GaAl₅P₃Sb₃ (Cm) by LDA => shortest distance from P to its first shell of neighbours 2.355 Å, longest distance from P to its first shell of neighbours 2.455 Å
PdZnP₄ (Pc) by PBEsol => shortest distance from P to its first shell of neighbours 2.209 Å, longest distance from P to its first shell of neighbours 2.440 Å
paraelectric CsH₂PO₄ by PBEsol => shortest distance from P to its first shell of neighbours 1.517 Å, longest distance from P to its first shell of neighbours 1.575 Å
ordered Ga₀.₂₅Al₀.₇₅P₀.₅As₀.₅ (Pm) by PBEsol => shortest distance from P to its first shell of neighbours 2.368 Å, longest distance from P to its first shell of neighbours 2.396 Å
Al₂B₄N₅P (Cm) by rev-vdW-DF2 => shortest distance from P to its first shell of neighbours 1.835 Å, longest distance from P to its first shell of neighbours 1.960 Å
GaAlNP (Cm) by r2SCAN => shortest distance from P to its first shell of neighbours 2.229 Å, longest distance from P to its first shell of neighbours 2.380 Å
Ge₃N₂P₂ (Pm) by PBE => shortest distance from P to its first shell of neighbours 2.242 Å, longest distance from P to its first shell of neighbours 2.620 Å